Simulation summary

LaBiGa2O6 (lanthanum bismuth gallium oxide) [Cmc21, No. 36], (110) face; DFT-r2SCAN; surface energy 1.1 J m⁻²
ScHfW3C5 (scandium hafnium tungsten carbide) [Pmm2, No. 25]; DFT-r2SCAN; K0 315 GPa
LiBa2Sr4CuZnSc4O10Te4 [C222]; DFT-r2SCAN; shear modulus G 51 GPa; Young's modulus 126 GPa
RbBa4CuTa2Nb4O20 [Pm, No. 6]; DFT-r2SCAN; ρ_calc 5.90 g/cm3; cohesive energy 6.46 eV atom⁻¹